Relaxed structures from a DFT study of the reaction O-H* + O-SiH2(NEt2)* → (O)2SiH2* + HNEt2 (later ligand exchange; following O-H* + SiH2(NEt2)2 → O-SiH2(NEt2)* + HNEt2; the grafted Si is bonded to one O of the surface) on hydroxylated α-Al2O3(0001), with 15.3 bridging OH per nm²

They can include metastable forms and reference structures, such as a clean host or a free molecule. Learned potentials proposed many of the starting structures, and made any amorphous part.

A slab (Al49H21O84Si), relaxed in r2SCAN+rVV10 with the first 35 atoms held:
155
Lattice="12.5758 0 0 -6.2879 10.891 0 0 0 25" pbc="T T F"
Al 0.001 0 6
Al 8.085 1.556 6
Al 3.594 3.112 6
Al -0.897 4.668 6
Al 7.187 6.224 6
Al 2.696 7.78 6
Al -1.796 9.335 6
O 11.002 0.59 6.137
O 1.299 1.069 6.137
O 3.871 1.453 6.137
O 6.511 2.146 6.137
O 9.383 2.625 6.137
O -0.621 3.009 6.137
O 2.019 3.702 6.137
O 4.892 4.181 6.137
O 7.464 4.565 6.137
O -2.472 5.258 6.137
O 0.401 5.737 6.137
O 2.972 6.121 6.137
O 5.612 6.814 6.137
O -4.091 7.293 6.137
O -1.519 7.677 6.137
O 1.121 8.369 6.137
O 3.994 8.848 6.137
O 6.565 9.233 6.137
O -3.37 9.925 6.137
O -0.498 10.404 6.137
O 2.074 10.788 6.137
Al 5.39 1.038 7.002
Al 0.899 2.594 7.002
Al 8.984 4.149 7.002
Al 4.492 5.705 7.002
Al 0.001 7.261 7.002
Al -4.49 8.817 7.002
Al 3.594 10.373 7.002
Al 2.695 0.519 7.279
Al 10.78 2.074 7.281
Al 6.289 3.632 7.281
Al 1.798 5.188 7.281
Al -2.694 6.743 7.281
Al 5.389 8.297 7.284
Al 0.899 9.855 7.279
O 4.274 0.068 8.274
O 6.79 0.563 8.275
O 9.6 0.935 8.276
O -0.215 1.617 8.278
O 2.298 2.111 8.274
O 5.106 2.49 8.278
O 7.87 3.181 8.281
O 10.381 3.677 8.281
O 0.617 4.041 8.273
O 3.377 4.736 8.282
O 5.891 5.227 8.278
O 8.703 5.602 8.286
O -1.116 6.287 8.281
O 1.398 6.782 8.281
O 4.204 7.154 8.288
O 6.971 7.842 8.284
O -3.091 8.337 8.278
O -0.285 8.711 8.275
O 2.478 9.402 8.28
O 4.991 9.89 8.278
O -4.775 10.265 8.28
Al 8.09 1.559 9.147
Al 3.592 3.111 9.149
Al -0.887 4.664 9.142
Al -1.794 9.338 9.139
Al 7.185 6.221 9.156
Al 2.692 7.783 9.164
Al 6.288 10.884 9.151
Al 5.389 1.048 9.606
Al 0.897 2.585 9.607
Al 8.986 4.158 9.616
Al 4.483 5.708 9.619
Al -0.002 7.255 9.612
Al -4.496 8.814 9.615
Al 3.592 10.365 9.61
O -0.637 3.219 10.444
O 2.211 3.58 10.447
O -0.684 10.307 10.445
O 8.365 0.13 10.453
O 11.186 0.468 10.464
O 1.112 0.958 10.465
O 3.872 1.675 10.462
O 6.697 2.04 10.467
O 9.2 2.525 10.465
O 4.709 4.078 10.464
O 7.47 4.794 10.469
O -2.28 5.159 10.497
O 0.21 5.614 10.454
O 2.948 6.342 10.486
O 5.796 6.698 10.473
O 8.308 7.191 10.479
O -1.516 7.896 10.469
O 1.296 8.267 10.456
O 3.794 8.736 10.471
O 6.559 9.447 10.468
O -3.185 9.812 10.464
Al 2.697 0.518 11.385
Al 10.78 2.056 11.383
Al 6.291 3.638 11.392
Al 1.796 5.167 11.384
Al -2.673 6.752 11.406
Al 5.368 8.284 11.399
Al 0.909 9.871 11.356
Al 12.553 0.002 11.721
Al 8.064 1.586 11.72
Al 3.577 3.135 11.717
Al -0.923 4.652 11.704
Al 7.178 6.25 11.729
Al -1.813 9.363 11.697
Al 2.626 7.775 11.756
O 0.637 4.154 12.497
O -0.263 8.92 12.542
O 6.944 0.451 12.604
H 4.821 0.607 12.644
O 9.602 1.095 12.562
O -0.422 1.526 12.621
O 2.452 1.995 12.606
H 0.335 2.136 12.626
O 5.115 2.662 12.57
O 7.668 3.103 12.629
O -2.038 3.539 12.611
O 3.145 4.647 12.608
O 6.055 5.117 12.615
O 8.734 5.785 12.582
O 1.46 6.679 12.642
O 4.183 7.309 12.566
O 6.754 7.763 12.635
O -2.901 8.214 12.615
O 2.26 9.323 12.62
O 5.128 9.771 12.606
H 3.035 9.91 12.642
O -4.765 10.424 12.568
O -2.212 10.874 12.62
H 8.423 3.713 12.655
H 3.86 5.299 12.681
O -1.199 6.19 12.689
H 7.486 8.403 12.654
H 7.368 0.155 13.414
H 2.846 1.717 13.436
H -1.644 3.262 13.442
H 0.879 4.262 13.419
H 6.44 4.829 13.446
H -0.163 9.304 13.413
H 9.772 1.349 13.468
H 5.273 2.923 13.476
H 8.867 6.045 13.494
H 4.327 7.492 13.494
H -2.536 8.001 13.477
H 5.487 9.489 13.45
H -4.608 10.694 13.473
Si 0.118 6.633 13.567
H -0.121 7.729 14.542
H 0.335 5.522 14.558

A slab (Al49H21O84Si), relaxed in r2SCAN+rVV10 with the first 35 atoms held:
155
Lattice="12.5758 0 0 -6.2879 10.891 0 0 0 25" pbc="T T F"
Al 0.001 0 6
Al 8.085 1.556 6
Al 3.594 3.112 6
Al -0.897 4.668 6
Al 7.187 6.224 6
Al 2.696 7.78 6
Al -1.796 9.335 6
O 11.002 0.59 6.137
O 1.299 1.069 6.137
O 3.871 1.453 6.137
O 6.511 2.146 6.137
O 9.383 2.625 6.137
O -0.621 3.009 6.137
O 2.019 3.702 6.137
O 4.892 4.181 6.137
O 7.464 4.565 6.137
O -2.472 5.258 6.137
O 0.401 5.737 6.137
O 2.972 6.121 6.137
O 5.612 6.814 6.137
O -4.091 7.293 6.137
O -1.519 7.677 6.137
O 1.121 8.369 6.137
O 3.994 8.848 6.137
O 6.565 9.233 6.137
O -3.37 9.925 6.137
O -0.498 10.404 6.137
O 2.074 10.788 6.137
Al 5.39 1.038 7.002
Al 0.899 2.594 7.002
Al 8.984 4.149 7.002
Al 4.492 5.705 7.002
Al 0.001 7.261 7.002
Al -4.49 8.817 7.002
Al 3.594 10.373 7.002
Al 2.696 0.519 7.282
Al 10.778 2.074 7.279
Al 6.289 3.631 7.282
Al 1.799 5.187 7.28
Al -2.696 6.742 7.28
Al 5.392 8.298 7.281
Al 0.899 9.856 7.281
O 4.277 0.068 8.284
O 6.789 0.559 8.278
O 9.597 0.931 8.277
O -0.214 1.62 8.277
O 2.298 2.118 8.284
O 5.107 2.49 8.282
O 7.867 3.176 8.278
O 10.379 3.67 8.27
O 0.616 4.047 8.282
O 3.374 4.732 8.286
O 5.887 5.224 8.279
O 8.698 5.6 8.276
O -1.114 6.29 8.277
O 1.401 6.783 8.283
O 4.203 7.153 8.28
O 6.973 7.846 8.276
O -3.088 8.341 8.277
O -0.28 8.712 8.284
O 2.475 9.399 8.282
O 4.992 9.893 8.276
O -4.771 10.271 8.275
Al -0.907 4.663 9.138
Al -6.284 10.888 9.146
Al 8.084 1.555 9.153
Al 3.602 3.108 9.16
Al 7.188 6.224 9.156
Al 2.697 7.781 9.154
Al -1.794 9.337 9.156
Al 5.393 1.038 9.62
Al 0.892 2.589 9.608
Al 8.97 4.148 9.612
Al 4.496 5.702 9.611
Al -0.007 7.271 9.606
Al -4.484 8.817 9.608
Al 3.59 10.374 9.61
O -0.634 3.234 10.444
O 5.8 6.714 10.445
O 6.573 9.466 10.448
O 8.36 0.115 10.463
O 11.189 0.477 10.462
O 1.117 0.969 10.466
O 3.874 1.679 10.476
O 6.691 2.035 10.471
O 9.197 2.515 10.456
O 2.206 3.588 10.48
O 4.685 4.08 10.484
O 7.459 4.787 10.461
O -2.292 5.149 10.457
O 0.207 5.644 10.459
O 2.967 6.329 10.481
O 8.302 7.188 10.461
O -1.521 7.9 10.464
O 1.31 8.234 10.492
O 3.808 8.738 10.458
O -3.18 9.815 10.468
O -0.676 10.293 10.471
Al 1.764 5.169 11.308
Al 2.703 0.516 11.391
Al 10.775 2.07 11.38
Al 6.288 3.639 11.42
Al -2.701 6.746 11.391
Al 5.416 8.31 11.354
Al 0.912 9.846 11.397
Al -0.017 0.029 11.718
Al 8.059 1.58 11.723
Al -0.952 4.687 11.705
Al 7.169 6.231 11.735
Al 2.692 7.784 11.736
Al -1.806 9.353 11.729
Al 3.581 3.131 11.751
O 0.592 4.21 12.515
O 8.715 5.762 12.55
O 4.276 7.333 12.543
O 6.94 0.431 12.603
O 9.604 1.094 12.561
O -0.424 1.548 12.619
O 2.449 1.991 12.618
H 0.331 2.16 12.633
O 5.111 2.673 12.606
O 7.657 3.091 12.614
O 10.52 3.552 12.599
O 6.054 5.111 12.608
H 5.162 5.483 12.631
O -1.322 6.207 12.621
O 6.779 7.777 12.602
O -2.943 8.228 12.604
H 7.543 8.377 12.628
O -0.262 8.85 12.57
O 2.287 9.305 12.631
O 5.151 9.782 12.598
O -4.766 10.437 12.562
O -2.21 10.873 12.632
H 4.827 0.601 12.671
H 8.383 3.731 12.68
O 3.181 4.619 12.721
H -0.591 6.845 12.657
H 3.034 9.927 12.657
O 1.725 6.596 12.766
H 2.849 1.701 13.442
H -1.674 3.271 13.434
H 4.445 7.65 13.431
H -2.593 7.941 13.45
H 5.563 9.492 13.416
H 7.304 0.18 13.455
H 9.768 1.352 13.468
H 5.331 3.066 13.455
H 0.666 4.372 13.46
H 8.84 5.937 13.481
H -0.09 9.095 13.479
H -4.598 10.681 13.472
Si 2.577 5.656 13.804
H 3.554 6.312 14.701
H 1.635 4.984 14.755
